First-principles data

La5Y3O12 (I2_12_12_1) was studied in DFT-r2SCAN, where its electron effective mass along [010] equals 0.67 mₑ, its a-axis electron effective mass equals 0.68 mₑ and its electron effective mass along c equals 0.71 mₑ.